DFT results

## tetragonal Ti2NbAlC (space group P4/mmm)
r2SCAN results
main component Vzz of the EFG tensor at C: 0.51 ×10²¹ V/m²
electric field gradient asymmetry η at the carbon nucleus: 0.00